[r2SCAN meta-GGA] Al segregated at the fcc Rh Σ5 (310)[001] symmetric tilt GB, substitutional (Rh replaced), solute loading 1.09 atoms per nm²: minimum Al–Rh separation = 2.41 angstrom, Bader charge qB of the Al impurity = 2.11 e, expansion normal to the boundary relative to the clean boundary = -0.02 angstrom